formula & space group & case & method & remark & result \\
\hline
AuIn$_6$Bi$_2$ intermetallic & P2/m & (1 1 0)-oriented surface, 7.6 Å slab & LDA & - & DOS within ~0.2 eV of E$_F$ 0.384 states/eV per atom \\
Mg$_2$Au$_3$Cu intermetallic & Cmmm & (0 1 0)-oriented surface, 13.4 Å slab & PBEsol & - & DOS within ~0.2 eV of E$_F$ 0.316 states/eV per atom \\
Au$_2$Ag$_4$In$_3$Sn intermetallic & Amm2 & - & vdW-DF3-opt2 & doubtful: it includes the strain energy of another functional's geometry & excess enthalpy over a mechanical mixture of I4mm AuAg$_2$In$_2$ and I4mm AuAg$_2$Sn$_2$ 10.13 meV per atom \\
CrMn2Si & P4/mmm & (110) surface, 7.9 Å film & TASK & doubtful & total magnetic moment per atom 1.66 μ_B/atom \\
LaYInGa intermetallic & F$\bar{4}$3m & (1 1 0)-oriented surface, 10.5 Å slab & PBEsol & - & surface energy γ 0.99 J m-2 \\
cesium gadolinium sulfide (CsGdS$_2$) & P6$_3$/mmc & - & PBEsol+SOC & doubtful & largest local spin magnetic moment μ$_{spin}$ 6.734 Bohr magnetons; largest orbital moment magnitude on any atom 0.032 Bohr magnetons \\
Mg5Rh4In & P4/mmm & - & PET-OMat-S (machine-learned potential) & - & compression modulus 84 GPa \\
BaCoAuP & P4/nmm & (100) surface, 7.6 Å film & r2SCAN & - & workfunction 3.24 eV \\